Formula, Space group, Case, expt., Functional, Remark, Result
galena (PbS), Fm-3m, -, formation enthalpy -99 kJ/mol (298 K), DFT (PBE), -, energy of formation -0.55 eV per atom
theta-aluminum oxide, -, "(001) face, 16.5-Å-thick slab", -, DFT (PBE), -, ionization potential 6.55 eV
SnSiO4, Pmmm, -, -, SevenNet-0 (machine-learned potential), -, volume 10.4 Å³ per atom
In4B4N4As3P, P3m1, -, -, DFT (PBEsol), -, energy of formation -0.12 eV per atom
MnFe3, Cmmm, "Co substituting for Mn, doped with 25% cobalt", -, DFT (PBE), doubtful, lattice constant a 2.833 Å; lattice constant b 4.005 Å; lattice constant c 8.058 Å; mean distance from the doped site to its 8 nearest neighbours 2.454 Å; change in volume per atom 1.500 %
ordered In0.8Ga0.2P0.6As0.4, R3m, "(11-20) face, 8.3-Å-thick slab", -, PBE+D3, doubtful: it includes the strain energy of another functional's geometry, surface energy 0.64 J/m²
TiAl, -, "(110) film, about 8 Å thick ({100} on the underlying cubic axes)", -, DFT (PBE), -, lattice constant a 3.996 Å; lattice constant b 4.066 Å; mean distance to the nearest neighbour 2.780 Å; height between the outermost atoms 5.942 Å
Zr8CN7, P-1, -, -, DFT (PBE), -, lattice constant a 3.261 Å; lattice constant b 5.648 Å; lattice constant c 10.80 Å
CoFe, -, "thin (110)-oriented layer, about 12 Å thick, with aluminum in place of the outermost iron", -, DFT (PBEsol), -, net moment 1.50 μB per atom
MgCd2Zn3O6, C2, -, -, MACE-MPA-0 (machine-learned potential), -, shear modulus (Hill average) 31.04 GPa; Young's modulus (Hill average) 84.94 GPa; highest zone-centre vibration of the computed cell 489.9 cm⁻¹; energy of mixing from CdZnO2 and MgZnO2 in the P-4m2 structure 5.482 meV/atom; Poisson's ratio (Hill average) 0.368; longitudinal speed of sound in a polycrystal 5.230 km/s
ordered CdS0.5Se0.5, Pmn2_1, -, -, DFT (r2SCAN), -, shear modulus (Hill average) 16.12 GPa; Young's modulus (Hill average) 44.16 GPa; Poisson's ratio (Hill average) 0.369; longitudinal speed of sound in a polycrystal 3.891 km/s; transverse speed of sound in a polycrystal 1.771 km/s; elastic Debye temperature 197.8 K
Cs2MoTlF6, Fm-3m, "(110) face, 6.8-Å-thick slab", -, DFT (LDA), -, net moment 0.30 μB per atom
ordered Sc0.6In0.2Al0.2N, R3m, -, -, DFT (PBE), -, lattice constant a 3.178 Å; lattice constant c 38.51 Å
Bi2Te2S, R-3m, -, -, PBE+D3(BJ), without LO-TO splitting, top optical phonon 192 cm⁻¹
WMo3N4, P-3m1, "B substituting for N (next to 3 Mo and 3 W), 1 in 16", -, DFT (PBEsol), -, lattice constant a 2.842 Å; lattice constant c 11.36 Å; mean distance from the doped site to its 6 nearest neighbours 2.184 Å; change in volume per atom 0.662 %
SnGeC2, -, sheet, -, SCAN, -, ionization potential 4.84 eV